{"formula": "NH3-facilitated splitting of the Si–N linkage of Si(NH2)F2-N(SiH3)2 (a molecular model of silicon nitride) by water in aqueous media", "case": "explicit solvation by 3 further H2O, 1 mol dm⁻³ etchant, by an associative mechanism", "xc": "ωB97M-V/SMD//B3LYP-D4", "remark": "this method missed its lab check", "ΔE_elec of the adduct intermediate Int3 vs. separated reactants [kJ mol⁻¹]": -91.8, "electronic energy of the fourth transition state relative to the separated reactants (Si-O forms) [kJ/mol]": -73.6, "electronic energy change from the separate reactants to the fourth intermediate (adduct) [kJ mol⁻¹]": -98.3, "electronic energy of transition state 5 (H transfer) vs. separated reactants [kJ mol⁻¹]": -97.0, "Eel(INT5, adduct) − Eel(separated reactants) [kJ mol⁻¹]": -118.9, "electronic energy of the sixth transition state relative to the separated reactants (H transfer) [kJ/mol]": -81.1}